Compound	Space group	Case	Functional	Remark	Result
(100) Cd4SnSe5 surface	I4/mmm	8.1 Å slab	DFT (r2SCAN)	-	mean distance to the nearest neighbour 2.639 Å; distance between the film's outermost nuclei 8.229 Å; shortest distance between two atoms 2.559 Å
(001) Pt3Sn4 surface	C2/m	5.4 Å slab	mBEEF	doubtful: it includes the strain energy of another functional's geometry	surface energy 0.73 J/m²
(100) CoPt2 surface	I4/mmm	6.7 Å slab	DFT (PBEsol)	-	surface energy 2.46 J/m²
HfZr2TiN4	P4mm	Nb substituting for Zr (site 1 of 2), 1 in 8	DFT (PBEsol)	-	density of states within about 0.4 eV of the Fermi level 0.359 states/eV per atom
TaNbO5	C2	point defect N(O) (site 1 of 6), 1 in every 30 substituted	DFT (PBEsol)	-	net spin moment of the cell 1 μB; largest spin moment on one atom 0.600 μB
MnAu3	-	(0001) film, about 9 Å thick	hybrid DFT (HSE06)	not the ground state; doubtful	density of states within about 0.2 eV of the Fermi level 0.373 states/eV per atom; spin polarisation near the Fermi level 5.20 %
Sb2AsS2	C2/m	point defect Zn(S) (3-fold site), doped with 25% zinc	HSE06+D3	-	mean distance from the doped site to its 3 nearest neighbours 2.595 Å; change in volume per atom 4.124 %
Nb2Ni2GeSi	P4mm	-	DFT (r2SCAN)	-	density of states within about 0.4 eV of the Fermi level 0.677 states/eV per atom
PrCo2B2	I4/mmm	-	hybrid DFT (HSE06)	-	density of states within about 0.2 eV of the Fermi level 0.237 states/eV per atom; spin polarisation near the Fermi level 15.79 %; largest spin moment on one atom 1.976 μB
Cu2HgO4	I41/amd	neutral Hg-on-Cu antisite, 28-atom cell	hybrid DFT (HSE06)	-	calculated widest gap near the Fermi level 1.233 eV; calculated gap between filled and empty levels 1.233 eV; net spin moment of the cell 1 μB; largest spin moment on one atom 0.189 μB
BaLaNO	Pca21	(010) surface, 8.6 Å film	TASK	-	ionization potential 0.93 eV
spinel titanium disulfide	-	-	r2SCAN+D3(BJ)-ATM+SOC	-	calculated gap between filled and empty levels 0.000 eV